Relaxed structures from a DFT study of an ordered monolayer of the sulfonic acid C6H6O3S (R-SO3H → RSO3* + H*, R = phenyl, H* on a surface anion) on bare rutile SnO2(110)

They can include metastable forms, forms that only their symmetry keeps from distorting, and reference structures, such as a clean host or a free molecule. Many lattices were held, and may come from another functional. Learned potentials proposed many of the starting structures, and made any amorphous part.

A slab (12 C, 12 H, 38 O, 2 S and 16 Sn atoms), relaxed in rev-vdW-DF2 with the first 24 atoms held:
80
Lattice="5.2423 3.6658 0 -3.8451 5.4987 0 0 0 36" pbc="T T F"
O 0.697 4.582 1
O 3.318 6.415 1
Sn -0.614 3.666 2.164
Sn 2.007 5.498 2.164
O 0.594 1.937 2.285
O 3.216 3.77 2.285
O -1.823 5.394 2.286
O 0.799 7.226 2.286
Sn 2.619 1.833 2.57
Sn 5.24 3.666 2.57
O 0.697 4.582 3.616
O 3.318 6.415 3.616
O 2.619 1.833 4.556
O 5.24 3.666 4.556
Sn 0.696 4.582 5.634
Sn 3.317 6.415 5.634
O 0.139 2.589 5.745
O 2.76 4.421 5.745
O -1.367 4.743 5.744
O 1.254 6.576 5.744
Sn 1.308 0.917 5.898
Sn 3.93 2.749 5.898
O 2.619 1.833 7.166
O 5.24 3.666 7.166
O 0.709 4.576 7.774
O 3.319 6.401 7.773
Sn -0.612 3.662 9.083
Sn 2.01 5.495 9.117
O 0.568 1.978 9.214
O 3.186 3.811 9.208
O -1.789 5.346 9.175
O 0.834 7.178 9.176
Sn -1.22 7.325 9.25
Sn 1.399 9.158 9.25
O -1.918 2.776 10.448
O 0.667 4.589 10.447
O -3.814 5.458 11.307
O -1.192 7.282 11.31
O 2.772 4.402 12.391
Sn 0.717 4.563 12.522
Sn 3.334 6.381 12.528
O 1.273 6.559 12.5
O 0.134 2.601 12.584
Sn -2.525 6.403 12.606
O -1.345 4.702 12.739
Sn 0.098 8.234 12.667
O -0.052 0.127 13.904
O 2.534 1.912 13.911
O 1.074 4.64 14.658
O 3.132 6.026 14.682
H 0.129 0.09 14.945
H 2.523 1.794 14.96
S 1.76 5.836 15.31
O 0.96 7.025 15.28
O -3.398 5.669 16.34
O -1.462 7.144 16.397
H 3.487 3.858 16.598
C 2.01 5.39 16.992
S 1.105 1.287 17.068
C 2.903 4.385 17.346
O 0.251 2.418 17.37
H -1.473 4.247 17.639
H 0.565 6.871 17.604
C 1.256 6.095 17.934
C -1.678 4.758 18.582
C -2.261 6.027 18.603
C 3.049 4.078 18.698
H 3.758 3.301 18.998
C 1.407 5.764 19.279
C 2.299 4.759 19.658
C 1.349 1.2 19.804
H 0.912 2.198 19.779
H -0.927 3.144 19.772
C -1.363 4.143 19.794
H 0.822 6.298 20.031
H 2.416 4.509 20.717
C -1.612 4.792 21.004
C -2.167 6.075 21.011
H -1.369 4.299 21.949
H 1.49 1.092 21.956

A slab (12 C, 12 H, 38 O, 2 S and 16 Sn atoms), relaxed in rev-vdW-DF2 with the first 24 atoms held:
80
Lattice="-6.4663 3.6658 0 -5.2423 -3.6658 0 0 0 36" pbc="T T F"
O -7.167 -0.917 1
O -4.546 0.916 1
Sn -5.856 0 2.164
Sn -3.235 1.833 2.164
O -4.648 -1.729 2.285
O -9.686 -0.105 2.286
O -2.027 0.104 2.285
O -7.065 1.728 2.286
Sn -2.623 -1.833 2.57
Sn -0.002 0 2.57
O -7.167 -0.917 3.616
O -4.546 0.916 3.616
O -2.624 -1.833 4.556
O -0.003 0 4.556
Sn -7.167 -0.917 5.634
Sn -4.546 0.916 5.634
O -5.103 -1.077 5.745
O -9.231 -0.756 5.744
O -2.482 0.756 5.745
O -6.61 1.077 5.744
Sn -3.934 -2.749 5.898
Sn -1.313 -0.916 5.898
O -2.623 -1.833 7.166
O -0.002 0 7.166
O -7.179 -0.912 7.772
O -4.551 0.935 7.77
Sn -8.484 -1.826 9.117
Sn -5.858 0.005 9.082
Sn -5.254 -3.658 9.247
O -4.678 -1.68 9.174
O -9.658 -0.142 9.208
O -2.068 0.156 9.162
O -7.04 1.689 9.2
Sn -2.627 -1.823 9.255
O -7.136 -0.921 10.441
O -4.556 0.892 10.448
O -5.301 -3.623 11.293
O -2.638 -1.782 11.322
O -9.238 -0.739 12.36
Sn -7.186 -0.894 12.515
O -2.506 0.78 12.527
Sn -4.565 0.956 12.536
Sn -3.953 -2.739 12.597
O -6.614 1.076 12.619
O -5.126 -1.03 12.688
Sn -1.327 -0.89 12.677
O -9.064 1.742 13.934
O -6.407 3.623 13.883
O -7.586 -0.926 14.631
O -4.369 1.311 14.687
H -2.667 -1.851 14.949
H -11.485 -0.105 14.986
S -3.012 1.568 15.326
O -2.205 0.38 15.392
O -5.218 -1.384 16.197
O -11.124 -0.116 16.237
O -9.383 1.58 16.598
S -4.346 -2.406 16.752
H -7.076 0.046 16.843
C -8.522 -1.552 16.983
H -4.756 0.573 17.337
C -7.727 -0.529 17.499
C -4.15 1.367 17.781
H -0.959 -0.409 18.16
C -4.695 -2.562 18.486
C -7.787 -0.27 18.869
C -0.447 0.213 18.899
H -3.242 -1.072 19.038
C -4.208 1.657 19.144
H -7.173 0.531 19.288
C -4.016 -1.753 19.396
C -8.64 -1.009 19.689
H -4.885 1.088 19.786
C -0.751 0.132 20.259
H -1.515 -0.57 20.601
C -4.341 -1.833 20.751
H -8.689 -0.794 20.759
C -5.324 -2.727 21.183
H -3.82 -1.199 21.474
H -5.569 -2.795 22.245

A slab (12 C, 12 H, 38 O, 2 S and 16 Sn atoms), relaxed in rev-vdW-DF2 with the first 24 atoms held:
80
Lattice="5.2423 3.6658 0 -3.8451 5.4987 0 0 0 36" pbc="T T F"
O 0.697 4.582 1
O 3.318 6.415 1
Sn -0.614 3.666 2.164
Sn 2.007 5.498 2.164
O 0.594 1.937 2.285
O 3.216 3.77 2.285
O -1.823 5.394 2.286
O 0.799 7.226 2.286
Sn 2.619 1.833 2.57
Sn 5.24 3.666 2.57
O 0.697 4.582 3.616
O 3.318 6.415 3.616
O 2.619 1.833 4.556
O 5.24 3.666 4.556
Sn 0.696 4.582 5.634
Sn 3.317 6.415 5.634
O 0.139 2.589 5.745
O 2.76 4.421 5.745
O -1.367 4.743 5.744
O 1.254 6.576 5.744
Sn 1.308 0.917 5.898
Sn 3.93 2.749 5.898
O 2.619 1.833 7.166
O 5.24 3.666 7.166
O 0.693 4.6 7.772
O 3.3 6.423 7.771
Sn -0.62 3.67 9.081
Sn 2.002 5.506 9.118
O 0.558 1.988 9.156
O 3.179 3.821 9.178
O -1.796 5.356 9.207
O 0.822 7.189 9.213
Sn 2.609 1.842 9.251
Sn 5.234 3.676 9.25
O -1.898 2.747 10.448
O 0.69 4.55 10.442
O -0.026 0.064 11.304
O 2.563 1.879 11.311
O 1.233 6.59 12.359
O 2.744 4.447 12.525
Sn 0.68 4.607 12.516
Sn 3.285 6.443 12.534
Sn 1.292 0.938 12.641
Sn 3.92 2.765 12.629
O -1.366 4.741 12.6
O 0.101 2.629 12.714
O -1.177 7.273 13.915
O 1.439 9.095 13.902
O 0.848 4.939 14.638
O 2.831 6.427 14.666
H -3.675 5.386 14.956
H -1.213 7.271 14.965
S 2.169 5.231 15.33
O 3.037 4.093 15.435
O 0.157 2.354 16.14
O -3.252 5.436 16.329
O -1.401 7.046 16.429
S 1.006 1.317 16.707
H -0.225 4.789 16.846
C 1.721 5.714 16.968
H -1.593 2.958 17.313
C 0.503 5.277 17.49
C 2.701 6.322 17.759
C 0.844 1.366 18.475
H 4.691 3.39 18.509
H 2.215 3.024 18.675
C 0.26 5.472 18.851
C -0.027 0.475 19.104
C 2.444 6.488 19.118
C 1.541 2.34 19.196
H -0.695 5.154 19.275
C 1.227 6.067 19.662
H -2.038 3.278 19.758
C -0.192 0.556 20.488
C 1.358 2.416 20.576
H 1.03 6.204 20.729
H 4.381 3.52 20.992
H 1.887 3.182 21.149
C 0.496 1.524 21.223
H 0.361 1.585 22.305

A slab (12 C, 12 H, 54 O, 2 S and 24 Sn atoms), relaxed in rev-vdW-DF2 with the first 36 atoms held:
104
Lattice="-9.0874 1.8329 0 1.2239 -7.3316 0 0 0 36" pbc="T T F"
O -0.701 -4.583 1
O -7.167 -0.917 1
O -4.546 0.916 1
Sn -2.011 -5.499 2.164
Sn 0.61 -3.666 2.164
Sn -5.856 0 2.164
O -5.841 -5.604 2.286
O -3.22 -3.771 2.286
O -7.269 -3.562 2.285
O -0.599 -1.938 2.286
O -4.648 -1.729 2.285
O -2.027 0.104 2.285
Sn -5.245 -3.666 2.57
Sn -2.623 -1.833 2.57
Sn -0.002 0 2.57
O -0.701 -4.583 3.616
O -7.167 -0.917 3.616
O -4.546 0.916 3.616
O -5.245 -3.666 4.556
O -2.624 -1.833 4.556
O -0.003 0 4.556
Sn -0.701 -4.582 5.634
Sn -7.167 -0.917 5.634
Sn -4.546 0.916 5.634
O -1.258 -6.576 5.745
O -2.765 -4.422 5.744
O -7.725 -2.91 5.745
O -0.144 -2.589 5.744
O -5.103 -1.077 5.745
O -6.61 1.077 5.744
Sn -6.555 -4.582 5.898
Sn -3.934 -2.749 5.898
Sn -1.313 -0.916 5.898
O -5.245 -3.666 7.166
O -2.623 -1.833 7.166
O -0.002 0 7.166
O -3.321 -6.408 7.775
O -0.707 -4.582 7.768
O -7.174 -0.902 7.767
Sn -2.018 -5.495 9.102
Sn 0.605 -3.664 9.083
Sn -5.853 0.01 9.096
O -5.814 -5.647 9.192
O -3.189 -3.811 9.175
Sn -5.248 -3.656 9.248
O -7.307 -3.512 9.162
O -0.571 -1.976 9.224
O -4.68 -1.671 9.161
O -2.062 0.15 9.211
Sn 1.221 -7.322 9.256
Sn -2.632 -1.833 9.258
O -0.71 -4.581 10.436
O -7.149 -0.934 10.422
O -3.319 -6.408 10.472
O 1.213 -7.275 11.324
O -5.237 -3.651 11.279
O -2.692 -1.823 11.327
Sn -0.704 -4.546 12.508
O -7.759 -2.914 12.483
O -0.139 -2.561 12.472
Sn -7.159 -0.94 12.478
O -6.637 1.045 12.549
Sn -3.349 -6.37 12.567
O -2.736 -4.4 12.605
O -5.114 -1.027 12.648
Sn -1.341 -0.897 12.569
O -1.276 -6.525 12.687
Sn -6.52 -4.556 12.674
Sn -3.992 -2.758 12.718
O -5.284 -3.654 13.96
O -2.559 -1.862 13.961
O -0.051 -0.007 13.969
O -7.359 -1.141 14.602
O -3.566 -6.227 14.664
O -0.425 -4.245 14.689
H -8.901 1.22 14.721
H -2.791 -1.27 14.759
S 0.496 -3.3 15.413
H -4.213 -4.114 15.83
O -2.932 -0.059 15.796
H 0.585 -6.125 15.887
O -0.137 -2.073 15.87
S -4.253 0.57 15.978
O -5.235 -0.264 16.638
C -3.54 -4.155 16.692
C -8.026 -3.79 16.728
C -7.99 -2.397 16.785
C -2.8 -5.308 16.963
H -3.974 -2.148 17.339
C -3.401 -3.055 17.541
C -7.482 -4.517 17.787
H -8.734 1.722 17.751
C -7.448 -1.709 17.872
H -7.421 -0.62 17.881
C -1.949 -5.395 18.068
H -1.385 -6.311 18.257
C -2.537 -3.119 18.637
C -1.816 -4.286 18.903
C -6.921 -3.849 18.877
C -6.911 -2.452 18.922
H -2.423 -2.249 19.289
H -6.483 -4.42 19.699
H -1.136 -4.334 19.757
H -6.466 -1.933 19.774

A slab (12 C, 12 H, 54 O, 2 S and 24 Sn atoms), relaxed in rev-vdW-DF2 with the first 36 atoms held:
104
Lattice="7.8635 5.4987 0 -3.8451 5.4987 0 0 0 36" pbc="T T F"
O 0.697 4.582 1
O 3.318 6.415 1
O 5.939 8.248 1
Sn -0.614 3.666 2.164
Sn 2.007 5.498 2.164
Sn 4.628 7.331 2.164
O 0.594 1.937 2.285
O 3.216 3.77 2.285
O -1.823 5.394 2.286
O 5.837 5.603 2.285
O 0.799 7.226 2.286
O 3.42 9.059 2.286
Sn 2.619 1.833 2.57
Sn 5.24 3.666 2.57
Sn 7.861 5.499 2.57
O 0.697 4.582 3.616
O 3.318 6.415 3.616
O 5.939 8.248 3.616
O 2.619 1.833 4.556
O 5.24 3.666 4.556
O 7.861 5.499 4.556
Sn 0.696 4.582 5.634
Sn 3.317 6.415 5.634
Sn 5.939 8.248 5.634
O 0.139 2.589 5.745
O 2.76 4.421 5.745
O -1.367 4.743 5.744
O 5.381 6.254 5.745
O 1.254 6.576 5.744
O 3.875 8.409 5.744
Sn 1.308 0.917 5.898
Sn 3.929 2.749 5.898
Sn 6.551 4.582 5.898
O 2.619 1.833 7.166
O 5.24 3.666 7.166
O 7.861 5.499 7.166
O -1.915 2.743 7.763
O 0.704 4.572 7.772
O 3.318 6.402 7.767
Sn -0.607 3.666 9.084
Sn 2.005 5.491 9.103
Sn 4.628 7.323 9.085
O 0.569 1.978 9.224
O 3.18 3.809 9.194
O -1.788 5.349 9.201
O 5.81 5.646 9.188
O 0.823 7.167 9.152
O 3.463 9.013 9.162
Sn 1.4 9.152 9.238
Sn -1.22 7.329 9.27
Sn 4.019 10.991 9.262
O -1.92 2.768 10.414
O 3.295 6.429 10.434
O 0.684 4.585 10.466
O 1.421 9.091 11.256
O 4.035 10.964 11.339
O -1.178 7.31 11.351
O 5.385 6.226 12.367
Sn 3.333 6.403 12.511
Sn 5.963 8.192 12.463
O 3.916 8.387 12.534
O 0.146 2.557 12.572
O 2.761 4.431 12.575
Sn 0.715 4.553 12.554
Sn -2.507 6.382 12.638
Sn 2.673 10.032 12.647
O -1.353 4.68 12.672
O 1.281 6.532 12.673
Sn 0.146 8.27 12.693
O 5.247 3.698 13.941
O 2.579 1.899 13.981
O 7.852 5.51 13.995
O 5.825 7.808 14.579
O 0.737 4.386 14.667
O 3.675 6.545 14.672
H 4.298 10.417 14.738
H -0.811 7.035 14.809
S 4.559 7.551 15.365
O 3.89 8.779 15.737
H 5.1 4.745 15.876
S 0.117 5.051 15.886
O 0.347 6.501 15.881
O -1.275 4.677 16.07
H 0.635 2.319 16.489
C 5.35 5.334 16.765
C 5.142 6.714 16.804
C 1.17 2.927 17.224
C 1.097 4.323 17.169
C 5.908 4.724 17.89
C 5.472 7.497 17.915
H 5.321 8.578 17.885
H 2.242 9.146 17.87
H 1.716 6.22 17.987
C 1.778 5.133 18.077
C 1.949 2.333 18.213
H -1.814 6.743 18.248
C 6.246 5.483 19.012
C 6.028 6.865 19.027
C 2.635 3.131 19.136
C 2.548 4.523 19.071
H 3.1 5.142 19.781
H 3.253 2.661 19.905
H 6.689 4.997 19.885
H 6.307 7.457 19.901

A slab (12 C, 12 H, 54 O, 2 S and 24 Sn atoms), relaxed in rev-vdW-DF2 with the first 36 atoms held:
104
Lattice="-9.0874 1.8329 0 1.2239 -7.3316 0 0 0 36" pbc="T T F"
O -0.701 -4.583 1
O -7.167 -0.917 1
O -4.546 0.916 1
Sn -2.011 -5.499 2.164
Sn 0.61 -3.666 2.164
Sn -5.856 0 2.164
O -5.841 -5.604 2.286
O -3.22 -3.771 2.286
O -7.269 -3.562 2.285
O -0.599 -1.938 2.286
O -4.648 -1.729 2.285
O -2.027 0.104 2.285
Sn -5.245 -3.666 2.57
Sn -2.623 -1.833 2.57
Sn -0.002 0 2.57
O -0.701 -4.583 3.616
O -7.167 -0.917 3.616
O -4.546 0.916 3.616
O -5.245 -3.666 4.556
O -2.624 -1.833 4.556
O -0.003 0 4.556
Sn -0.701 -4.582 5.634
Sn -7.167 -0.917 5.634
Sn -4.546 0.916 5.634
O -1.258 -6.576 5.745
O -2.765 -4.422 5.744
O -7.725 -2.91 5.745
O -0.144 -2.589 5.744
O -5.103 -1.077 5.745
O -6.61 1.077 5.744
Sn -6.555 -4.582 5.898
Sn -3.934 -2.749 5.898
Sn -1.313 -0.916 5.898
O -5.245 -3.666 7.166
O -2.623 -1.833 7.166
O -0.002 0 7.166
O -3.317 -6.41 7.775
O -0.706 -4.585 7.769
O -7.171 -0.907 7.765
Sn -2.016 -5.498 9.105
Sn 0.607 -3.667 9.083
Sn -5.851 0.009 9.093
O -5.812 -5.649 9.185
O -3.186 -3.813 9.172
Sn -5.246 -3.659 9.244
O -7.305 -3.515 9.165
O -0.569 -1.978 9.217
O -4.677 -1.673 9.165
O -2.059 0.148 9.215
Sn -7.863 -5.493 9.257
Sn -2.629 -1.836 9.258
O -0.71 -4.58 10.438
O -7.149 -0.929 10.418
O -3.321 -6.409 10.474
O -7.862 -5.458 11.326
O -5.224 -3.665 11.272
O -2.676 -1.833 11.326
Sn -0.692 -4.562 12.513
O -7.742 -2.919 12.455
O -0.132 -2.569 12.478
Sn -7.156 -0.945 12.473
Sn -3.344 -6.38 12.57
O -2.727 -4.412 12.625
O -5.111 -1.038 12.64
Sn -1.328 -0.905 12.581
O -6.632 1.036 12.56
O -1.274 -6.54 12.668
Sn -6.511 -4.562 12.668
Sn -3.981 -2.763 12.7
O -5.254 -3.676 13.949
O 1.165 -7.3 13.968
O -2.557 -1.865 13.962
O -7.358 -1.174 14.601
O -3.553 -6.267 14.681
O -0.408 -4.3 14.664
H -2.772 -1.254 14.755
H -8.947 1.33 14.779
S 0.492 -3.324 15.397
H -3.052 -4.011 15.582
H -6.388 -3.332 15.701
O -0.199 -2.124 15.826
O -2.902 -0.064 15.8
S -4.286 0.422 15.966
O -5.207 -0.562 16.487
C -6.959 -3.296 16.633
C -3.061 -4.223 16.65
C -8.032 -2.416 16.788
C -3.047 -5.543 17.102
H -3.142 -2.151 17.239
H -5.766 -4.79 17.62
C -3.117 -3.186 17.585
C -6.602 -4.095 17.718
C 0.351 -4.125 17.986
H -0.476 -3.42 18.07
C -3.078 -5.848 18.467
H -4.313 0.441 18.793
C -7.297 -3.994 18.927
C -3.155 -3.478 18.95
C 0.734 -4.924 19.064
C -3.128 -4.805 19.391
H -3.214 -2.666 19.679
H -7 -4.616 19.775
H 0.197 -4.839 20.01
H -3.162 -5.031 20.46

A slab (6 C, 6 H, 35 O, 1 S and 16 Sn atoms), relaxed in rev-vdW-DF2 with the first 24 atoms held:
64
Lattice="-6.4663 3.6658 0 -5.2423 -3.6658 0 0 0 36" pbc="T T F"
O -7.167 -0.917 1
O -4.546 0.916 1
Sn -5.856 0 2.164
Sn -3.235 1.833 2.164
O -4.648 -1.729 2.285
O -9.686 -0.105 2.286
O -2.027 0.104 2.285
O -7.065 1.728 2.286
Sn -2.623 -1.833 2.57
Sn -0.002 0 2.57
O -7.167 -0.917 3.616
O -4.546 0.916 3.616
O -2.624 -1.833 4.556
O -0.003 0 4.556
Sn -7.167 -0.917 5.634
Sn -4.546 0.916 5.634
O -5.103 -1.077 5.745
O -9.231 -0.756 5.744
O -2.482 0.756 5.745
O -6.61 1.077 5.744
Sn -3.934 -2.749 5.898
Sn -1.313 -0.916 5.898
O -2.623 -1.833 7.166
O -0.002 0 7.166
O -7.163 -0.912 7.766
O -4.538 0.895 7.766
Sn -5.853 -0.004 9.099
Sn -3.233 1.83 9.073
O -4.686 -1.69 9.199
O -9.66 -0.158 9.172
O -2.048 0.152 9.201
O -7.021 1.681 9.17
Sn -9.085 1.827 9.237
Sn -6.464 3.658 9.28
O -7.199 -0.901 10.434
O -4.529 0.925 10.438
O -9.062 1.802 11.262
O -6.445 3.623 11.369
O -5.125 -1.102 12.435
Sn -7.171 -0.893 12.497
Sn -4.522 0.867 12.506
O -6.57 1.073 12.547
O -2.468 0.791 12.645
O -9.22 -0.819 12.708
Sn -10.353 0.924 12.661
Sn -7.81 2.717 12.679
O -2.633 -1.834 13.93
O -6.437 3.634 14.022
O -6.852 -0.78 14.672
O -4.699 0.533 14.652
H -5.518 -3.207 14.816
S -5.731 -0.181 15.486
H -8.493 0.568 16.024
O -5.136 -1.18 16.344
C -6.446 1.128 16.433
C -7.829 1.266 16.533
H -4.484 1.925 16.905
C -5.564 2.045 17.021
C -1.877 -1.3 17.229
H -2.958 -1.16 17.271
C -6.091 3.13 17.714
C -1.012 -0.373 17.811
H -10.663 0.202 18.159
H -1.416 0.498 18.331

A slab (6 C, 6 H, 35 O, 1 S and 16 Sn atoms), relaxed in rev-vdW-DF2 with the first 24 atoms held:
64
Lattice="5.2423 3.6658 0 -3.8451 5.4987 0 0 0 36" pbc="T T F"
O 0.697 4.582 1
O 3.318 6.415 1
Sn -0.614 3.666 2.164
Sn 2.007 5.498 2.164
O 0.594 1.937 2.285
O 3.216 3.77 2.285
O -1.823 5.394 2.286
O 0.799 7.226 2.286
Sn 2.619 1.833 2.57
Sn 5.24 3.666 2.57
O 0.697 4.582 3.616
O 3.318 6.415 3.616
O 2.619 1.833 4.556
O 5.24 3.666 4.556
Sn 0.696 4.582 5.634
Sn 3.317 6.415 5.634
O 0.139 2.589 5.745
O 2.76 4.421 5.745
O -1.367 4.743 5.744
O 1.254 6.576 5.744
Sn 1.308 0.917 5.898
Sn 3.93 2.749 5.898
O 2.619 1.833 7.166
O 5.24 3.666 7.166
O -1.913 2.751 7.766
O 0.694 4.569 7.762
Sn -0.612 3.661 9.103
Sn 2.01 5.496 9.064
O 0.567 1.98 9.207
O 3.182 3.813 9.18
O -1.78 5.35 9.193
O 0.825 7.17 9.159
Sn 1.397 9.154 9.241
Sn -1.221 7.331 9.281
O 0.716 4.595 10.425
O 3.291 6.413 10.441
O 1.394 9.097 11.267
O -1.198 7.341 11.367
O 0.134 2.576 12.428
Sn -1.915 2.747 12.516
Sn 0.72 4.544 12.477
O -1.33 4.729 12.518
Sn -2.575 6.372 12.633
O 2.757 4.433 12.666
O 1.276 6.514 12.715
Sn 0.13 8.249 12.716
O -3.831 5.505 13.944
O 2.558 1.84 14.005
O 0.556 4.241 14.637
O -1.608 2.991 14.694
H -1.061 6.757 14.775
S -0.707 3.957 15.41
H -0.173 1.141 15.812
O -1.349 5.189 15.832
C 0.013 1.681 16.747
C -0.178 3.062 16.837
H -3.222 5.425 17.821
C 0.459 1.003 17.881
C 0.069 3.778 18.012
H -0.094 4.857 18.042
C 0.708 1.697 19.068
C 0.516 3.081 19.134
H 1.056 1.157 19.95
H 0.713 3.62 20.063

A slab (6 C, 6 H, 35 O, 1 S and 16 Sn atoms), relaxed in rev-vdW-DF2 with the first 24 atoms held:
64
Lattice="-6.4663 3.6658 0 -5.2423 -3.6658 0 0 0 36" pbc="T T F"
O -7.167 -0.917 1
O -4.546 0.916 1
Sn -5.856 0 2.164
Sn -3.235 1.833 2.164
O -4.648 -1.729 2.285
O -9.686 -0.105 2.286
O -2.027 0.104 2.285
O -7.065 1.728 2.286
Sn -2.623 -1.833 2.57
Sn -0.002 0 2.57
O -7.167 -0.917 3.616
O -4.546 0.916 3.616
O -2.624 -1.833 4.556
O -0.003 0 4.556
Sn -7.167 -0.917 5.634
Sn -4.546 0.916 5.634
O -5.103 -1.077 5.745
O -9.231 -0.756 5.744
O -2.482 0.756 5.745
O -6.61 1.077 5.744
Sn -3.934 -2.749 5.898
Sn -1.313 -0.916 5.898
O -2.623 -1.833 7.166
O -0.002 0 7.166
O -7.145 -0.941 7.768
O -4.544 0.904 7.769
Sn -5.852 -0.011 9.102
Sn -3.229 1.826 9.074
O -4.669 -1.685 9.21
O -9.642 -0.153 9.155
O -2.059 0.138 9.218
O -7.032 1.666 9.155
Sn -6.46 3.653 9.235
Sn -9.079 1.819 9.278
O -7.193 -0.912 10.444
O -4.55 0.954 10.438
O -6.419 3.588 11.259
O -9.036 1.764 11.362
O -5.082 -1.091 12.389
Sn -7.124 -0.956 12.517
Sn -4.545 0.904 12.495
O -2.497 0.75 12.616
O -6.593 1.032 12.605
Sn -10.418 0.861 12.659
Sn -7.724 2.755 12.673
O -9.166 -0.803 12.755
O -5.245 -3.652 13.933
O -2.638 -1.824 14.01
H -3.082 -1.19 14.62
O -4.576 0.402 14.635
O -6.79 -0.796 14.709
S -5.68 -0.178 15.509
H -8.401 0.502 16.226
C -6.366 1.215 16.342
O -5.1 -1.09 16.465
C -7.735 1.284 16.593
H -4.416 2.129 16.553
C -5.482 2.209 16.776
C -8.234 2.396 17.276
H -2.843 -1.181 17.45
C -5.995 3.305 17.46
C -0.901 -0.262 17.7
H -10.569 0.437 17.787
H -1.296 0.62 18.208
